Computed values

r2SCAN predicts that Y₃GaTe₂ (Immm) has a mean atomic volume of 28.4 Å3/atom.
r2SCAN+U predicts that columbite-type NiV₂O₆ has a theoretical Kane energy EP of the lowest direct interband transition of 0.04 eV, a theoretical blueshift of the optical absorption onset from the electronic band gap of 0.19 eV, a birefringence at a wavelength of 589 nm of 0.437 and a n at 589 nm of 3.36.
phonons alone in PBEsol, at 300 K gives LaPd₅ (P6/mmm) an electronic mean free path ℓ at T = 300 K of 3.9 nm.
harmonic phonons (r2SCAN+U, with PBEsol+U's Born charges) predicts that Mn3Fe2Ge3O12 (Ia-3d) has a 1D u_rms(O) at 298 K (r2SCAN+U) of 0.09 Å and a r2SCAN+U mean vibrational frequency of the oxygen sublattice of 445 cm⁻¹.
r2SCAN gives Hg2Tl7 (C2/m) an E_form of -0.01 eV/atom.
r2SCAN+rVV10 gives RbPt2Te3 (R-3m) a modulus of rigidity of 16 GPa and a Young modulus of 40 GPa.
Boltzmann equation in the hybrid HSE06 gives GeMoO₄ (Cmmm) (temperature: 300) an average phonon linewidth-to-frequency ratio at 300 K from the Boltzmann transport equation with HSE06 of 1.30 % and a ratio of coherences' conductivity κC to total lattice thermal conductivity at 300 K (Boltzmann equation, HSE06) of 2.45 %.
r2SCAN gives BaHg2Tl (Pnma) (no spin) an E_form of -0.40 eV/atom.
Meep, on r2SCAN with the gap of HSE06 predicts that Sr4Ti3O10 (I4/mmm) has a metalens zone efficiency at 532 nm of 40.2 %.
AMSET without the carriers' screening of phonons (r2SCAN's bands fitted to HSE06's, with spin-orbit coupling) predicts that Ag₂InAlTe₄ (I-4) has a Fröhlich scattering fraction for electrons in the impurity-free crystal at 300 K of 95 %, an n-type power factor anisotropy at 300 K (AMSET, best-axis peak over worst-axis value at the same doping) of 1.1, a maximum n-type power factor along the best axis at 300 K (AMSET) of 4.7 μW/(cm K²), a σ (AMSET, ne = 10¹⁹ cm⁻³, T = 300 K) of 494 S/cm and an AMSET carrier mobility at an n-type doping level of 10¹⁹ cm⁻³ and T = 300 K of 308 cm²/Vs.
HSE06 predicts that Ag₃SbSe₄ (Pmn2₁) has a theoretical minimum direct band gap of 0.87 eV.
r2SCAN gives a (103)-oriented surface of Gd₂CuO₄ (I4/mmm) a specific surface energy of 1.11 J/m^2.
r2SCANh gives Ti₂Si₂O₇ (C2/m) a theoretical minimum direct band gap of 2.41 eV, a D_calc of 3.63 g/cm3 and an energy relative to competing phases of 12 meV/atom.
r2SCAN predicts that a (10-17)-oriented surface of Sc₂Ti₂N₃ (R-3m) has a specific surface energy of 1.51 J/m^2.
Boltzmann equation in r2SCAN+U predicts that Cu₆TiO₈ (I422) has a relative contribution of phonon coherences to the lattice thermal conductivity at 300 K (BTE, r2SCAN+U) of 6.47 % and an average frequency-normalised phonon broadening at 300 K at the r2SCAN+U level of 2.4 %.
PBEsol gives ZrB (R-3m) a logarithmically averaged phonon energy ħω_log of 23.9 meV and a λ × mean-squared phonon energy of 223 meV².